Computed values

compound, symmetry, case, method, remark, result, measured
trigonal ordered Al2.5Ga0.5N2P, P31m, -, PBEsol0, -, calculated maximum bandgap in the neighbourhood of the Fermi energy 2.564 eV; calculated ε(lowest unoccupied) − ε(highest occupied) 2.564 eV, -
MnP-type palladium monosilicide, Pnma, "(0 1 0) surface, 5.2 Å film", r2SCAN, doubtful: it includes the strain energy of another functional's geometry, surface energy σ 1.43 J/m², -
rhombohedral FeInO3, R32, "point defect Mn_Fe, 1 in 8", PBE, -, lattice parameter along the a axis 5.343 Å; c-axis lattice parameter 14.26 Å; mean distance between the dopant and its 6 nearest neighbours 2.004 Å; ΔV/V (per-atom volumes) -0.171 %, -
tetragonal ordered In0.6Ga0.4, I4/mmm, "(1 0 0) surface, 3.4 Å film", PBE, doubtful, DOS near EF (about ±0.2 eV) 0.742 states/eV per atom, -
monoclinic PbAl, C2/m, "(1 0 0) surface, 10.6 Å film", BLYP, -, calculated energy band gap 0.00 eV, -
hexagonal CdCu2Li, P6_3/mmc, "(10-10) surface, 11.0 Å film", PBEsol, -, surface energy σ 1.35 J/m², -
WZ indium phosphide, -, "(10-10) surface, 3.6 Å film", HSE06@PBE, -, E_vac − E_VBM 5.66 eV, InP (phase not stated): ionisation energy 5.69 eV (photothreshold)
WMoSe3S, -, sheet, r²SCAN+rVV10, doubtful, electron affinity (EA) 3.60 eV, -
tetragonal lithium indium oxide, -, "(1 0 0) surface, 4.3 Å film", PBEsol, -, E_vac − E_VBM 5.55 eV, -
monoclinic ordered In0.5Ga0.5Sb, Cm, "neutral point defect V_Sb (next to 4 In and 2 Sb), 32-atom cell", PBEsol, -, DOS near EF (about ±0.4 eV) 0.434 states/eV per atom, -
orthorhombic ordered CdS0.5Se0.5, Pmn2_1, -, LDA, -, lattice parameter along the a axis 4.163 Å; cell length b 7.225 Å; c-axis lattice parameter 6.793 Å, -
rhombohedral ordered AlP0.5As0.5, R3m, "(11-20) surface, 11.9 Å film", TPSS, -, E_vac − E_VBM 5.55 eV, -